Calculated properties

Sc₃Bi₂S (C2/m)
functional: SevenNet-l3i5 (machine-learned potential)
volume: 23.9 Å³ per atom

In₃Al₂Ga₂SbAs₆ (Cm)
functional: DFT (PBEsol)
volume: 25.7 Å³ per atom